formula	space group	functional	cell volume per atom [A^3/atom]
BaOs₂O₆	P6₃/mcm	r²SCAN	15.2